* YFe<sub>2</sub>Al<sub>2</sub> (I4/mmm, No. 139), ferromagnetic configuration: AM05 density of states within about 0.4 eV of the Fermi energy 1.051 states/eV per atom, spin polarization ratio near the Fermi energy -26.75 %, highest spin magnetic moment among all atomic sites 0.720 Bohr magnetons
* FeCo<sub>3</sub>Si<sub>2</sub> (C2/m, No. 12), ordering with C2/m symmetry, 41% of pairs unlike: DFT-r2SCAN density of states within about 0.4 eV of the Fermi energy 0.609 states/eV per atom, spin polarization ratio near the Fermi energy -37.90 %, highest spin magnetic moment among all atomic sites 2.011 Bohr magnetons
* V<sub>6</sub>WPd (Fmmm, No. 69): DFT-HSE06 density of states within about 0.4 eV of the Fermi energy 0.650 states/eV per atom
* Mn<sub>5</sub>Ga<sub>2</sub>Pb (I-4m2, No. 119): DFT-HSE06 (remark: not the ground state) density of states within about 0.4 eV of the Fermi energy 0.395 states/eV per atom, highest spin magnetic moment among all atomic sites 4.536 Bohr magnetons
* Pd<sub>3</sub>Au<sub>8</sub> (C2/m, No. 12): DFT-PBEsol density of states within about 0.4 eV of the Fermi energy 0.316 states/eV per atom
* Hf<sub>4</sub>TiSe<sub>8</sub>Te<sub>2</sub> (P3m1, No. 156): rev-vdW-DF2 density of states within about 0.4 eV of the Fermi energy 0.287 states/eV per atom
* La<sub>8</sub>Au<sub>2</sub>Ag (C2/m, No. 12): MGGAC density of states within about 0.4 eV of the Fermi energy 1.029 states/eV per atom
* Co5Ti6 (Immm): DFT-r2SCAN density of states within about 0.4 eV of the Fermi energy 1.137 states/eV per atom, G<sub>H</sub> 56.55 GPa, Hill Young's modulus E<sub>H</sub> 152.7 GPa, VRH Poisson's ratio 0.350, polycrystalline longitudinal elastic wave velocity v<sub>l</sub> 6.167 km/s, transverse elastic wave velocity in the polycrystal 2.959 km/s
* Ti8SnGeN4O2 (Imm2), -1.2% biaxial strain in the (001) plane: r²SCAN+D3(BJ) density of states within about 0.4 eV of the Fermi energy 0.489 states/eV per atom
* Ni12AlAgCu2 (P-1), +1.5% biaxial strain in the (010) plane: DFT-r2SCAN density of states within about 0.4 eV of the Fermi energy 0.959 states/eV per atom, spin polarization ratio near the Fermi energy -62.89 %, highest spin magnetic moment among all atomic sites 0.699 Bohr magnetons, strain energy 3.838 meV atom⁻¹, mean in-plane stress σ<sub>∥</sub> (positive = tensile) 3.574 GPa
* AuAgSn<sub>4</sub> (Imma, No. 74): r²SCAN-L density of states within about 0.4 eV of the Fermi energy 0.434 states/eV per atom
* Co<sub>5</sub>AgAl<sub>6</sub> (Cmmm, No. 65): DFT-r2SCAN density of states within about 0.4 eV of the Fermi energy 0.343 states/eV per atom, spin polarization ratio near the Fermi energy 24.16 %, highest spin magnetic moment among all atomic sites 0.904 Bohr magnetons